First-principles data

We ran TASK on an O vacancy near the interface of amorphous Al2O3 on amorphous InGaZn4O7 (0.4 Å into the amorphous Al2O3 from interface 2) (remark: one site in one model; shallow levels aren't counted; the defect moves or rebonds away from this site; a lower state of another sort isn't counted; a lower structure may be missing) and found that its stable charge across the gap of amorphous InGaZn4O7 is 2 e. When a regular Hf atom (as a self-trapping site) near the interface of amorphous HfO2 on amorphous InGaZn4O7 (3.4 Å into the amorphous HfO2 from interface 2, at a site bonded to 6 O) is calculated with HISS (remark: one site in one model; shallow levels aren't counted), the stable charge across the gap of amorphous InGaZn4O7 is 0.00 e.